| crystal | symmetry | case | theory | remark | result |
|---|---|---|---|---|---|
| amorphous MgSiO3 | - | reaction Si-O + HBr → Si-Br + H-O of one molecule with one Si-O bond, at one 1.66 Å bond picked for a low transition state and for a low product, with the attacked Si bonded to 4 O, and the leaving O to 1 Si and 2 Mg at angles of 93° and 115° to the bond, in the product | r2SCAN+rVV10 | a learned potential made the glass; other bonds change too; the molecule splits at another bond first; the attacked bond doesn't fully break | d(Si–O) between the attacked and leaving atoms 1.75 Å; r(Si_attacked–Br_molecule) 2.48 Å; interatomic distance between the reacting molecule's Br and the migrating H 3.35 Å; distance of the transferred hydrogen atom from the leaving oxygen atom 0.97 Å |
| [NbO(C2H3O2)(OH)2(H2O)2](aq) + C2H4O2(aq) = [NbO(C2H3O2)(C2H4O2)(OH)2(H2O)](aq) + H2O | - | ligand, in any protonation state: acetate | ωB97M-V/SMD//B3LYP-D4 with 12 explicit outer waters plus a DLPNO-CCSD(T) correction found without them | not checked against measurements, and ωB97M-V/SMD's mean absolute error on binding constants is 2.5 log units | decadic logarithm of K_eq at 25 °C -1.2 |
| decomposition of adsorbed Ti(CH3)Cl2 to adsorbed TiCl2 and adsorbed CH3 on N/Ti-terminated TiN(100) | - | - | RPBE//rev-vdW-DF2 | - | forward activation barrier from the adsorbed reactant 1.27 eV |
| decomposition of surface-bound C2H2 to surface-bound CHC and hydrogen adatom on Rh(100) | - | - | optB88-vdW//rev-vdW-DF2 | not checked against measurements | surface reaction energy ΔE, each adsorbate in its own cell 0.17 eV |
| W(NtBu)2(NMe2)2 adsorbed on Si(100)-(2×1), with one NH2 and one H on each dimer, and every NH2 on the same side of the row | - | intact molecule, surface coverage 0.42 nm^-2 | ωB97M-V//r2SCAN+rVV10 | not checked against measurements | E_slab+ads − E_slab − E_ads,free -0.89 eV |
| rutile (titania) | - | Ru on the Ti site, charge +1, spin 3/2, about D2h symmetry, nucleus: O with 3 Ti at 1.94 to 1.99 Å, 4.57 Å from the atom with the most spin, mean of 8 alike | HSE06 | the sign means little, as η is near 1 | e²qQ/h for ¹⁷O 1.56 MHz; η_Q 0.95 |
| HNMe2 adsorbed on α-cristobalite SiO2(101) with 4.9 OCH3 per nm² | - | intact molecule, surface coverage 0.61 nm^-2 | rev-vdW-DF2//r2SCAN+rVV10 | not checked against measurements; distant slab atoms move, so it may depend on the cell's size | E_slab+ads − E_slab − E_ads,free -0.35 eV |
| amorphous indium-zinc oxide (1:3 In:Zn) | - | H atom (of a hydroxyl; nearest O at 1.005 and 1.66 Å; its O has Zn at 2.04 Å (which has 4 O), Zn at 2.05 Å (4 O), In at 2.21 Å (6 O)) at interstitial H (charge +1; as a hydroxyl; nearest metals Zn at 2.3 Å, Zn at 2.4 Å, In at 2.7 Å, Zn at 2.9 Å and Zn at 3.2 Å) | r2SCAN | such values missed their lab check, which had only other elements; a learned potential made the glass; includes a lasting rearrangement of the glass | ²H NMR quadrupolar coupling parameter C_Q 0.185 MHz; asymmetry parameter η of the electric field gradient tensor 0.03 |
| HF-loaded (5.7 per nm²) GaN(0001) with 75 % F coverage relative to top-layer Ga | - | removal of one surface atom as NH3(g), lateral cell area of 1.05 nm² | HSE06//r2SCAN+rVV10 | not checked against measurements; a rebuilt layer, which a real surface needn't reach; an upper bound; the polar slab has an unscreened field | E_removal (easiest site found, any ligands from the surface) 1.13 eV |
| zinc-blende SiGe | F-43m | Sb on Si's site next to Sn on Ge's site, an ordered alloy, charge +1, atom: Sn with 3 Si at 2.53 Å and 1 Sb at 2.75 Å, part of the defect | HSE06 ΔSCF on r2SCAN geometries | such values missed their lab check, which had only other elements; the reference defect: metastable, as the same atoms form a lower defect; one k-point can split like atoms by about 0.3 eV | Sn 3d core-level shift with respect to Sn_Ge in the 0 charge state 0.53 eV |
| Ni3Si (trinickel silicide) | Pm-3m | K diffusion via vacancies, on the Ni sublattice, in a pair with one Ni vacancy | r2SCAN | in the lowest pair an atom of Si has filled the Ni vacancy and left its own site empty | potassium Bader net charge in the minimum-energy state 0.53 e; K magnetic moment in the lowest-energy configuration 0 μB; defect-induced volume change upon relaxation, lowest-energy state 10.5 Å³; shortest K-Ni distance in the lowest-energy state 2.43 Å; shortest K-Si distance in the lowest-energy state 2.97 Å |
| 2H-molybdenum(IV) sulfide | P63/mmc | C on the S site paired with Ti on the Mo site, 2H polytype, at the measured lattice, charge 0, Cs symmetry, local vibrational mode: the highest of 3 | r2SCAN | - | Δω_harm (¹²C→¹³C at defect C) -23.2 cm⁻¹ |
| Pbcn ZrO2 (100) slab in vacuum (6 cation layers) | - | indexed in a 5.0 × 5.6 × 5.2 Å basis, double-sided replacement of oxygen with NH, 1 per side per 29 Å² cell | PBEsol on r2SCAN+rVV10 geometries | not checked against measurements; the Pbcn crystal isn't quite a minimum; it may have no barrier to the lower form; only metastable | surface energy (mean of both faces, relative to the crystal and free NH3 and H2O at 0 K) 2.33 J/m2; total energy referenced to the monoclinic (P21/c) bulk crystal and isolated NH3 and H2O at T = 0 K 865.0 meV per cation |
| bare AlN(10-10) | - | surface Al atom (bonded to 3 N, and to N of the adsorbate; level with the adsorbate-free surface's top heavy atom; one of 2 alike) beside reacted HfCp(NMe2)3 (split into C9H17HfN2 (on Al and N) and C2H6N (on Al)), coverage 0.59 per nm² | r2SCAN ΔSCF on r2SCAN+rVV10 geometries | its lab check passed, but had no case like this; other products may be lower | XPS chemical shift of Al 2p3/2 from the substrate component 0.63 eV; initial-state contribution to the substrate-referenced aluminum 2p3/2 binding-energy shift 0.60 eV; final-state (screening) contribution to the Al 2p3/2 binding energy shift from the substrate line 0.03 eV |
| CdTe (cadmium telluride) | - | Cl on the Te site paired with a H interstitial defect, defect charge of 0 | r2SCAN | such values missed their lab check, which had only other elements | Te 3d binding-energy shift from the defect-free crystal in the initial-state approximation (average of 2 atoms 4.6 Å from the defect center) 0.09 eV; Te 3d binding-energy shift from the defect-free crystal in the initial-state approximation (average of 4 atoms 5.1 Å from the defect center) -0.01 eV; Cd 3d binding-energy shift from the defect-free crystal in the initial-state approximation (average of 2 atoms 5.1 Å from the defect center) -0.06 eV |
| Hf0.5Zr0.5O2:(Al,H) in the polar Pca2₁ phase, 6.25% cation-site Al and 3.12% anion-site H | - | stress-free, single Hf15Zr15Al2O62H2 special quasirandom structure, collective polarization reversal through the nonpolar tetragonal intermediate | r2SCAN+rVV10 | not checked against measurements | switching barrier E_b 52.8 meV per formula unit; energy offset of the reversed-polarization state from the starting state, without dopant migration 35.5 meV per formula unit; ferroelectric polarization P_s along c, half of the total reversal 2P_s 45.8 μC/cm2 |